| formula | system | functional | remark | result |
|---|---|---|---|---|
| SiF4 on the chlorinated (-111) surface of monoclinic HfO2, carrying 2.3 terminal and 6.9 bridging Cl per nm² | undissociated, 0.76 molecules/nm² | ωB97M-V//r²SCAN+rVV10 | not checked against measurements | adsorption energy (negative if bound) -0.29 eV |
| Zr(NEtMe)4 adsorbed on hydroxylated α-Al2O3(0001), with 15.3 bridging OH per nm² | coverage 0.73 per nm², intact | rev-vdW-DF2//r²SCAN+rVV10 | not checked against measurements | adsorption energy (negative if bound) -1.07 eV |
| benzene adsorbed on α-quartz SiO2(0001) with 9.7 geminal silanols per nm² | undissociated, 0.70 molecules/nm² | RPBE-D3//r²SCAN+rVV10 | the same calculation in r2SCAN+rVV10 missed its lab check | adsorption energy (negative if bound) -0.32 eV |
| HCHO* on Ru(10-15) | - | rev-vdW-DF2 | this method missed its lab check | adsorption energy E_ads (negative = bound) -1.82 eV; E_f [CH4(g)/H2O(g)/H2(g) reference] 0.52 eV |
| HCl adsorbed on bare β-Si3N4(10-10) | coverage 0.76 per nm², intact | HSE06-D3//r²SCAN+rVV10 | not checked against measurements; at best metastable, as a reacted form is lower in r2SCAN+rVV10 | adsorption energy (negative if bound) -0.69 eV |
| NF3 adsorbate on a hydroxylated Y2O3(111) surface (bixbyite structure) with a bridging OH coverage of 3.1 per nm² | undissociated, 0.52 molecules/nm² | r²SCAN+rVV10 | not checked against measurements; at best metastable, as a reacted form is lower in r2SCAN+rVV10 | adsorption energy (negative if bound) -0.45 eV |
| ZrCp(NMe2)3 adsorbed on Ge(100)-(2×1), with one Cl on each dimer atom | undissociated, 0.78 molecules/nm² | rev-vdW-DF2//r²SCAN+rVV10 | not checked against measurements; the gap nearly closes, so it's sensitive to the cell and method; at best metastable, as a reacted form is lower in r2SCAN+rVV10 | adsorption energy (negative if bound) -0.66 eV |
| MoO2Cl2 on Si-terminated tetragonal MoSi2(112) with 19.4 preadsorbed Mo atoms per nm² | 1.24 nm² surface supercell | rev-vdW-DF2 | this method missed its lab check on clean surfaces; the surface itself rearranges; an adsorbed state may be short-lived; it may split as it lands | adsorption energy E_ads (negative = bound) -7.00 eV |
| AlEt3 adsorbed on Si(100)-(2×1), with one OH and one H on each dimer, and every OH on the same side of the row | undissociated, 0.85 molecules/nm² | RPBE-D3//r²SCAN+rVV10 | not checked against measurements; counts from the monomer, though the vapour can be largely dimers | adsorption energy (negative if bound) -1.16 eV |
| AlMe3 adsorbed on hydroxylated anatase TiO2(001), with 4.7 terminal OH per nm² | undissociated, 0.78 molecules/nm² | RPA@PBEsol//r²SCAN+rVV10 | not checked against measurements; the real surface's reconstruction is left out; counts from the monomer, though the vapour can be largely dimers; at best metastable, as a reacted form is lower in r2SCAN+rVV10 | adsorption energy (negative if bound) -1.18 eV |
| chd adsorbed on Si-terminated C54-TiSi2(111) | chd: 1,3-cyclohexadiene | RPBE//rev-vdW-DF2 | the same calculation in rev-vdW-DF2 missed its lab check | adsorption energy E_ads (negative = bound) 0.32 eV; E_f (vs. CH4(g), H2(g)) 7.58 eV |
| GeH4 on 4H-SiC(0001) terminated by one OH group per surface Si atom | undissociated, 1.02 molecules/nm² | rev-vdW-DF2//r²SCAN+rVV10 | not checked against measurements; an idealized termination | adsorption energy (negative if bound) -0.18 eV |
| adsorbed Br atom on γ-TiAl(110) with Al termination | - | optB88-vdW//rev-vdW-DF2 | the same calculation in rev-vdW-DF2 missed its lab check | adsorption energy E_ads (negative = bound) -3.13 eV; E_f (vs. HBr(g), H2(g)) -1.51 eV |
| SiF4 adsorbed on Mo(110) | - | RPBE//rev-vdW-DF2 | the same calculation in rev-vdW-DF2 missed its lab check | adsorption energy E_ads (negative = bound) 0.13 eV; E_f [HF(g)/SiH4(g)/H2(g) reference] -4.51 eV |
| NH2 adsorbed on hydroxylated monoclinic ZrO2(-111) with 4.5 × 10¹⁴ bridging OH per cm² | undissociated, 0.75 molecules/nm² | ωB97M-V//r²SCAN+rVV10 | not checked against measurements | adsorption energy (negative if bound) -0.99 eV |
| Al(CH3)2Cl adsorbed on Al/Ni-terminated NiAl(110) precovered with 12.8 Al per nm² | 0.94 nm² cell | r²SCAN+rVV10//rev-vdW-DF2 | the same calculation in rev-vdW-DF2 missed its lab check on clean surfaces | adsorption energy E_ads (negative = bound) -1.25 eV; change in adsorbate binding energy from the clean surface (positive = weakened, negative = strengthened) 0.03 eV |
| Hf(NMe2)4 adsorbed on TiN(111), with a full layer of O in the places of the next N | undissociated, 0.68 molecules/nm² | rev-vdW-DF2 | not checked against measurements; an idealized termination; a bond of the surface opens | adsorption energy (negative if bound) -1.70 eV |
| tmeda adsorbed on Si-terminated CoSi2(111) | tmeda: tetramethylethylenediamine | optB88-vdW//rev-vdW-DF2 | the same calculation in rev-vdW-DF2 missed its lab check | adsorption energy E_ads (negative = bound) -1.70 eV; E_f [CH4(g)/NH3(g)/H2(g) reference] 4.01 eV |
| CF3COOH adsorbate on a bare β-Mo2N(001) slab | undissociated, 0.69 molecules/nm² | r²SCAN+rVV10 | this method missed its lab check; the surface is metastable, as it has a lower form | adsorption energy (negative if bound) -2.52 eV |
| CH4* on Rh(211) | - | RPBE//rev-vdW-DF2 | the same calculation in rev-vdW-DF2 missed its lab check | adsorption energy E_ads (negative = bound) 0.14 eV |
| AlMe2Cl adsorbed on θ-TaN(0001), with a full layer of NH in the places of the next N | undissociated, 1.12 molecules/nm² | rev-vdW-DF2 | not checked against measurements; an idealized termination; counts from the monomer, though the vapour can be largely dimers | adsorption energy (negative if bound) -0.99 eV |
| O2 on Al/Sc-terminated Al3Sc(111) | - | optB88-vdW//rev-vdW-DF2 | the same calculation in rev-vdW-DF2 missed its lab check; some starts fell apart, so it may be short-lived | adsorption energy E_ads (negative = bound) -3.84 eV; E_f (vs. H2O(g), H2(g)) 0.93 eV |
| SiMe2Cl2 adsorbed on a free monolayer of MoS2 | undissociated, 0.72 molecules/nm² | HSE06-D3//r²SCAN+rVV10 | not checked against measurements | adsorption energy (negative if bound) -0.59 eV |
| Cu(hfac)2 adsorbed on Cu(111) | hfac: hexafluoroacetylacetonate | optB88-vdW//rev-vdW-DF2 | the same calculation in rev-vdW-DF2 missed its lab check | adsorption energy E_ads (negative = bound) -2.04 eV; ΔEf (vs. Cu(s), H2O(g), CH4(g), HF(g), H2(g)) 17.90 eV |